5-atom gold cluster supported on bare β-Mo₂N(001), lowest form found, unreacted with the surface by r²SCAN+rVV10 (remark: this method missed its lab check; the slab's magnetism may be an artefact) => binding energy per atom against isolated adatoms (positive if bound) 0.06 eV, energy to detach one atom as an isolated adatom 0.56 eV, energy per atom relative to the bulk metal -0.22 eV, binding energy per atom against free atoms (positive if bound) 4.04 eV, energy to split into adsorbed clusters of 3 and 2 atoms 2.62 eV
Rh_5 cluster on the clean RuO₂(110) surface, lowest form found, unreacted with the surface by RPBE (remark: the same calculation in r2SCAN+rVV10 missed its lab check; the slab's magnetism may be an artefact) => binding energy per atom against isolated adatoms (positive if bound) 1.24 eV, energy to detach one atom as an isolated adatom 2.03 eV, energy per atom relative to the bulk metal 1.22 eV, binding energy per atom against free atoms (positive if bound) 3.76 eV, energy to split into adsorbed clusters of 3 and 2 atoms 2.92 eV
a 5-atom Mo cluster on bare GaN(10-10), lowest form found, unreacted with the surface by rev-vdW-DF2 (remark: the same calculation in r2SCAN+rVV10 missed its lab check) => binding energy per atom against isolated adatoms (positive if bound) 1.50 eV, energy per atom relative to the bulk metal 1.92 eV, binding energy per atom against free atoms (positive if bound) 4.83 eV
a 2-atom Cu cluster on Si(100)-(2×1), with one Cl on each dimer atom, lowest form found, unreacted with the surface by rev-vdW-DF2 (remark: the same calculation in r2SCAN+rVV10 missed its lab check; an atom lies within the surface; rests on an intact structure that is metastable against reacting with the surface) => binding energy per atom against isolated adatoms (positive if bound) 0.40 eV, energy to detach one atom as an isolated adatom 0.79 eV, energy per atom relative to the bulk metal 1.45 eV, binding energy per atom against free atoms (positive if bound) 2.15 eV
a 5-atom Ti cluster on bare ZrN(100), lowest form found, unreacted with the surface by GGA-PBEsol (remark: the same calculation in r2SCAN+rVV10 missed its lab check) => binding energy per atom against isolated adatoms (positive if bound) 1.13 eV, energy to detach one atom as an isolated adatom 1.01 eV, energy per atom relative to the bulk metal 0.84 eV, binding energy per atom against free atoms (positive if bound) 4.98 eV, energy to split into adsorbed clusters of 3 and 2 atoms 2.04 eV
In_5 cluster on the clean TiN(100) surface, lowest form found, unreacted with the surface by GGA-PBEsol (remark: the same calculation in r2SCAN+rVV10 missed its lab check; a larger cell may hold a lower, longer shape) => binding energy per atom against isolated adatoms (positive if bound) 0.61 eV, energy to detach one atom as an isolated adatom 0.48 eV, binding energy per atom against free atoms (positive if bound) 2.48 eV, energy to split into adsorbed clusters of 3 and 2 atoms 0.77 eV
Ti_3 cluster on 1L-WSe₂, lowest form found, unreacted with the surface by GGA-PBEsol (remark: the same calculation in r2SCAN+rVV10 missed its lab check; rests on an intact structure that is metastable against reacting with the surface) => binding energy per atom against isolated adatoms (positive if bound) 1.61 eV, energy to detach one atom as an isolated adatom 3.38 eV, energy per atom relative to the bulk metal 2.11 eV, binding energy per atom against free atoms (positive if bound) 3.71 eV
a 4-atom Ru cluster on monolayer h-BN, lowest form found, unreacted with the surface by GGA-PBEsol (remark: the same calculation in r2SCAN+rVV10 missed its lab check) => binding energy per atom against isolated adatoms (positive if bound) 2.34 eV, energy to detach one atom as an isolated adatom 3.82 eV, energy per atom relative to the bulk metal 3.81 eV, binding energy per atom against free atoms (positive if bound) 3.96 eV, energy to split into adsorbed clusters of 2 and 2 atoms 4.45 eV
platinum cluster containing 5 atoms, supported on tungsten(110), lowest form found, unreacted with the surface by RPBE (remark: the same calculation in r2SCAN+rVV10 missed its lab check) => binding energy per atom against isolated adatoms (positive if bound) 0.07 eV, energy to detach one atom as an isolated adatom 0.16 eV, energy per atom relative to the bulk metal -1.13 eV, binding energy per atom against free atoms (positive if bound) 5.95 eV, energy to split into adsorbed clusters of 3 and 2 atoms 0.31 eV
a 6-atom Pd cluster on Ru(0001), lowest form found, unreacted with the surface by GGA-PBEsol (remark: the same calculation in r2SCAN+rVV10 missed its lab check; a larger cell may hold a lower, longer shape) => binding energy per atom against isolated adatoms (positive if bound) 0.39 eV, energy to detach one atom as an isolated adatom 0.63 eV, energy per atom relative to the bulk metal -0.05 eV, binding energy per atom against free atoms (positive if bound) 4.50 eV, energy to split into adsorbed clusters of 4 and 2 atoms 0.94 eV, energy to split into adsorbed clusters of 3 and 3 atoms 0.91 eV
copper cluster containing 5 atoms, supported on titanium(0001), lowest form found, unreacted with the surface by r²SCAN+rVV10 (remark: this method missed its lab check; a larger cell may hold a lower, longer shape; the slab's magnetism may be an artefact) => binding energy per atom against isolated adatoms (positive if bound) 0.36 eV, energy to detach one atom as an isolated adatom 0.48 eV, energy per atom relative to the bulk metal 0.16 eV, binding energy per atom against free atoms (positive if bound) 3.97 eV, energy to split into adsorbed clusters of 3 and 2 atoms 0.45 eV
a 4-atom Rh cluster on bare TaC(100), lowest form found, unreacted with the surface by GGA-PBEsol (remark: the same calculation in r2SCAN+rVV10 missed its lab check) => binding energy per atom against isolated adatoms (positive if bound) 0.46 eV, energy to detach one atom as an isolated adatom 0.51 eV, energy per atom relative to the bulk metal 0.62 eV, binding energy per atom against free atoms (positive if bound) 6.06 eV, energy to split into adsorbed clusters of 2 and 2 atoms 0.54 eV
a 6-atom Co cluster on Mo(110), lowest form found, unreacted with the surface by RPBE (remark: the same calculation in r2SCAN+rVV10 missed its lab check; its magnetic state differs between methods) => binding energy per atom against isolated adatoms (positive if bound) 0.17 eV, energy to detach one atom as an isolated adatom 0.33 eV, energy per atom relative to the bulk metal 0.23 eV, binding energy per atom against free atoms (positive if bound) 4.12 eV, energy to split into adsorbed clusters of 4 and 2 atoms 0.35 eV, energy to split into adsorbed clusters of 3 and 3 atoms 0.58 eV
6-atom iridium cluster on the α-cristobalite SiO₂(101) surface functionalized with 4.9 NH₂ groups per nm², lowest form found, unreacted with the surface by HSE06+D3(BJ)//r²SCAN+rVV10 (remark: the same calculation in r2SCAN+rVV10 missed its lab check; may include a change of the surface itself; the surface is metastable, as it has a lower form) => binding energy per atom against isolated adatoms (positive if bound) 1.13 eV, binding energy per atom against free atoms (positive if bound) 4.02 eV
ruthenium cluster containing 6 atoms, supported on rhodium(111), lowest form found, unreacted with the surface by GGA-PBEsol (remark: the same calculation in r2SCAN+rVV10 missed its lab check) => binding energy per atom against isolated adatoms (positive if bound) 1.14 eV, energy to detach one atom as an isolated adatom 1.69 eV, energy per atom relative to the bulk metal 1.27 eV, binding energy per atom against free atoms (positive if bound) 6.49 eV, energy to split into adsorbed clusters of 4 and 2 atoms 1.96 eV, energy to split into adsorbed clusters of 3 and 3 atoms 2.10 eV
Mo_5 cluster on the clean MgO(100) surface, lowest form found, unreacted with the surface by rev-vdW-DF2 (remark: the same calculation in r2SCAN+rVV10 missed its lab check; the program warned about an electronic state) => binding energy per atom against isolated adatoms (positive if bound) 3.28 eV, energy to detach one atom as an isolated adatom 4.14 eV, energy per atom relative to the bulk metal 2.88 eV, binding energy per atom against free atoms (positive if bound) 3.88 eV, energy to split into adsorbed clusters of 3 and 2 atoms 4.12 eV
adsorbed Cu2 cluster on the basal plane of monolayer 1T-HfS₂, lowest form found, unreacted with the surface by GGA-PBEsol (remark: the same calculation in r2SCAN+rVV10 missed its lab check) => binding energy per atom against isolated adatoms (positive if bound) -0.37 eV, energy to detach one atom as an isolated adatom -0.73 eV, energy per atom relative to the bulk metal 1.16 eV, binding energy per atom against free atoms (positive if bound) 2.92 eV
a 2-atom In cluster on monolayer MoS2, lowest form found, unreacted with the surface by HSE06+D3(BJ)//r²SCAN+rVV10 (remark: the same calculation in r2SCAN+rVV10 missed its lab check; the program warned about an electronic state) => binding energy per atom against isolated adatoms (positive if bound) 0.00 eV, energy to detach one atom as an isolated adatom 0.00 eV, binding energy per atom against free atoms (positive if bound) 1.61 eV
tungsten cluster containing 5 atoms, supported on copper(111), lowest form found, unreacted with the surface by RPBE (remark: the same calculation in r2SCAN+rVV10 missed its lab check) => binding energy per atom against isolated adatoms (positive if bound) 2.64 eV, energy per atom relative to the bulk metal 2.40 eV, binding energy per atom against free atoms (positive if bound) 5.25 eV, energy to split into adsorbed clusters of 3 and 2 atoms 3.08 eV
titanium cluster containing 5 atoms, supported on aluminum(111), lowest form found, unreacted with the surface by r²SCAN+rVV10 (remark: this method missed its lab check; a larger cell may hold a lower, longer shape; rests on an intact structure that is metastable against reacting with the surface; the program warned about an electronic state) => binding energy per atom against isolated adatoms (positive if bound) 0.91 eV, energy to detach one atom as an isolated adatom 1.12 eV, energy per atom relative to the bulk metal 1.01 eV, binding energy per atom against free atoms (positive if bound) 3.86 eV, energy to split into adsorbed clusters of 3 and 2 atoms 1.14 eV
Ru_2 on α-Al₂O₃(0001) with 15.3 μ-OH per nm² (hydroxylated surface), lowest form found, unreacted with the surface by GGA-PBEsol (remark: the same calculation in r2SCAN+rVV10 missed its lab check; rests on an intact structure that is metastable against reacting with the surface) => binding energy per atom against isolated adatoms (positive if bound) 2.07 eV, energy to detach one atom as an isolated adatom 4.15 eV
Cu_6/TiO₂(110) (rutile, clean surface), lowest form found, unreacted with the surface by HSE06+D3(BJ)//r²SCAN+rVV10 (remark: the same calculation in r2SCAN+rVV10 missed its lab check; the program warned about an electronic state; depends on the slab's thickness) => binding energy per atom against isolated adatoms (positive if bound) 0.95 eV, binding energy per atom against free atoms (positive if bound) 2.40 eV, energy to split into adsorbed clusters of 4 and 2 atoms 1.13 eV
a 3-atom Co cluster on bare InP(110), lowest form found, including any reaction with the surface by rev-vdW-DF2 (remark: the same calculation in r2SCAN+rVV10 missed its lab check; an atom lies within the surface; it reacts with the surface, and a lower structure may well be missing) => binding energy per atom against isolated adatoms (positive if bound) 1.14 eV, energy per atom relative to the bulk metal 0.72 eV, binding energy per atom against free atoms (positive if bound) 4.45 eV
graphene with an adsorbed In_3 cluster, lowest form found, unreacted with the surface by GGA-PBEsol (remark: the same calculation in r2SCAN+rVV10 missed its lab check) => binding energy per atom against isolated adatoms (positive if bound) 0.26 eV, energy to detach one atom as an isolated adatom 0.59 eV, binding energy per atom against free atoms (positive if bound) 1.22 eV